DFT results

| Crystal | Symmetry | System | Functional | Remark | Density of states within about 0.2 eV of the Fermi level [states/eV per atom] | Spin polarisation near the Fermi level [%] | Largest spin moment on one atom [μB] |
|---|---|---|---|---|---|---|---|
| tetragonal NiPd4Fe4(100) surface | I4/mmm | film thickness 8.0 Å | PBEsol | - | 0.973 | -68.21 | 2.931 |
| rhombohedral FeLaSi2(11-20) surface | R-3m | film thickness 7.8 Å | AM05 | doubtful | 0.849 | -3.06 | 1.957 |